HSE06 hybrid DFT predicts that the point defect N_i in ordered Hf0.5Zr0.5O2 [Pc] (spin magnetic moments of 1 and 0 μB in charge states +4 and +3, respectively, metastable in charge state +3) (remark: one charge is never the lowest (negative U); an unsure charge correction; the host also self-traps holes; such energies were too low in their lab check) has a vertical photoionization energy for hole emission from charge state +4 of 2.58 eV.
DD-r2SCAN predicts that the Va_O–Mg_Hf complex in monoclinic hafnium oxide [P2_1/c] (3-fold Hf-coordinated O site, mean distance 2.08 Å, total magnetic moment 1 μB for q = -1 and 0 μB for q = -2, metastable configuration for q = -2) (remark: such values missed their lab check) has a vertical excitation energy from the defect level to the CBM, initial charge state -2 of 2.02 eV.
r2SCAN meta-GGA predicts that a vanadium atom occupying a B lattice site in c-boron nitride (overall spin moment 2 μB when the defect charge is 0, 3 μB when it is -1) (remark: such energies were too low in their lab check) has a vertical excitation energy from the defect level to the CBM, initial charge state -1 of 0.54 eV and a classical (Franck-Condon) emission energy for radiative hole capture at charge -1 of 4.46 eV.
r2SCAN meta-GGA gives the point defect Au_Zr in monoclinic zirconia (overall spin moment 1 μB when the defect charge is -4, 0 μB when it is -5) (remark: it has rearranged away from the named sites; one charge is never the lowest (negative U); an unsure charge correction; such energies were too low in their lab check) a vertical excitation energy from the defect level to the CBM, initial charge state -5 of 2.03 eV.
HISS gives the Va_O–Zr_Ga complex in beta-gallium oxide [C2/m] (Ga site with 6 O neighbours at a mean 2.00 Å and O site with 3 Ga neighbours at a mean 1.87 Å, magnetic moment 0 μ_B at q = +1 and 1 μ_B at q = 0) (remark: the pair isn't bound at some charges; such values missed their lab check) a vertical excitation energy from the defect level to the CBM, initial charge state 0 of 1.89 eV.